DFT results

| compound | system | theory | remark | stable charge from the valence band maximum to the conduction band minimum of Si₀.₇₅Ge₀.₂₅ [e] |
|---|---|---|---|---|
| SiO₂ on strained Si₀.₇₅Ge₀.₂₅(001), lattice-matched in-plane to Si | Si dangling bond (backed by two Si and one Ge, a centre of the Pb family) with added F near the interface, Si₀.₇₅Ge₀.₂₅ side of interface 1, d = 0.9 Å | HISS | one site in one model; shallow levels aren't counted; a lower structure may be missing | 0.00 |